Computed values

We ran r2SCAN with a full core hole on an O atom (of a hydroxyl; neighbours Zn at 1.90 Å (which has 4 O), In at 2.14 Å (5 O); H at 0.972 Å; 0.97 Å from the defect) at interstitial H (charge +1; as a hydroxyl; nearest metals Zn at 2.5 Å, In at 2.7 Å, Zn at 3.0 Å, Zn at 3.1 Å and Ga at 3.4 Å) in reduced-density amorphous InGaZnO4 (ρ = 5.24 g cm⁻³) (spectrum broadened by 1 eV, photon energies calibrated using the experimental ZnO peak) (remark: not checked against measurements; a learned potential made the glass; includes a lasting rearrangement of the glass) and found that its O K-edge σ_abs at peak 1 of 2 is 1.38 Mb and its peak absorption cross section at the oxygen K edge (2nd peak out of 2) is 0.43 Mb.